According to PET-MAD-S 1.6+D3(BJ) (machine-learned potential), AgSbS (space group C2/m) (at 4.5 GPa) (remark: without LO-TO splitting) has a highest zone-center phonon frequency of 292 cm-1.
According to MEAM (force field), CrMn₂Ni (space group Fm3̄m, no. 225) (remark: without LO-TO splitting) has a highest zone-center phonon frequency of 271 cm-1.